With rev-vdW-DF2, we obtain for *CH₃CHC → *CH₂CHC + *H on the Al/Sc-terminated Al₃Sc(111) facet (remark: this method missed its lab check) a forward activation barrier from the adsorbed reactant of 0.71 eV.